| compound | space group | theory | result | measured |
|---|---|---|---|---|
| hexagonal silicon(IV) oxide (SiO2) | P6522, no. 179 | r2SCAN shifted to the HSE06 gap | refractive index n (λ → ∞) 1.38; electronic contribution to the dielectric constant 1.92; optical constant n at 589 nm 1.39; Δn(λ → ∞) 0.000; birefringence at a wavelength of 589 nm 0.000; Abbe number 87 | SiO2 (amorphous, fused quartz): refractive index = 1.46 (visible); SiO2 (phase not stated): electronic permittivity = 2.3 (square of refractive index); SiO2 (quartz (amethyst), P3121): size of the birefringence = 0.009 (single crystal) |
| wolframite-type scandium orthotantalate | P2/c, no. 13 | r2SCAN shifted to the HSE06 gap | refractive index n (λ → ∞) 2.08; electronic contribution to the dielectric constant 4.34; optical constant n at 589 nm 2.13; Δn(λ → ∞) 0.081; birefringence at a wavelength of 589 nm 0.087; Abbe number 37 | - |
| monoclinic Rb2Sm2ZrSe6 | C2/m, no. 12 | r2SCAN+rVV10 shifted to the HSE06 gap | refractive index n (λ → ∞) 2.38; electronic contribution to the dielectric constant 5.68; optical constant n at 589 nm 2.63; Δn(λ → ∞) 0.219; birefringence at a wavelength of 589 nm 0.359; direct absorption onset at α = 1 μm⁻¹ 2.86 eV | - |
| double perovskite Sr2TmSbO6 | - | r2SCAN shifted to the HSE06 gap | refractive index n (λ → ∞) 1.87; electronic contribution to the dielectric constant 3.49; optical constant n at 589 nm 1.89; Δn(λ → ∞) 0.009; birefringence at a wavelength of 589 nm 0.010; Abbe number 50 | - |